With G₀W₀@r2SCAN + r2SCAN relaxation energies, we obtain for B-site Ir (IrB) in zinc-blende BP (F-43m) (remark: spin-orbit coupling matters here, and is left out; less sure for a partly filled d or f shell; not converged with the cell's size; not checked against measurements) a (+2/+1) defect level above the top of the valence band of 0.30 eV and a (+1/0) defect level above the top of the valence band of 1.03 eV.
Calculations on an O atom (bonded to 3 In and 1 Ga; 3.45 Å from the defect) at an O vacancy (charge +2; the missing O was bonded to 4 In; nearest metals In at 2.1 Å, In at 2.2 Å, In at 2.4 Å, In at 2.7 Å and In at 3.2 Å) in In-Ga-O in the amorphous phase (In:Ga at. ratio 2:1) with r2SCAN meta-GGA (remark: not checked against measurements; a learned potential made the glass; without the cell's charged background, about 0.2 eV higher per unit of positive charge; with the core hole its sign may differ) yield an initial-state O 1s core-level binding energy shift relative to the O average in the defect-free film of -0.05 eV and an initial-state contribution to the O 1s binding energy shift, referenced to the same atom with no defect present of -0.39 eV.
With PBEsol on HSE06 geometries, we obtain for Si on Zr's site next to Si on Zr's site in monoclinic ZrO2 (P21/c) (charge -1, spin 1/2, about C1 symmetry, nucleus: Si with 6 O at 1.78 to 1.87 Å, part of the defect, 3.31 Å from the atom with the most spin) (remark: this charge is never the stable one; the isotropic part lacks core polarization) an isotropic part of the ²⁹Si hyperfine tensor of -93.8 MHz and an anisotropic part b of the silicon-29 hyperfine interaction (where A∥ = a + 2b) of -1.31 MHz.
With HSE06 on r2SCAN geometries, we obtain for an O atom (bonded to 3 In and 1 Zn at 1.94 to 2.20 Å) in In-Zn-O in the amorphous phase (In:Zn at. ratio 2:1) (melt-quench model no. 6, without defects) (remark: such values missed their lab check; a learned potential made the glass) a ¹⁷O quadrupolar coupling constant C_Q of 2.41 MHz.